Compound  Case  Functional  Remark  Transition level above valence band of Al0.25Ga0.75N (+1/-1) [eV]
a Ga vacancy near the interface of Si3N4 on the polar faces of Al0.25Ga0.75N  0.7 Å into the Al0.25Ga0.75N from interface 1, the metal face, (0001), of Al0.25Ga0.75N against Si3N4, at a site bonded to 4 N  r2SCAN meta-GGA  one site in one model; includes a wider rearrangement of the stack; the same calculation in HSE06 missed its lab check  1.42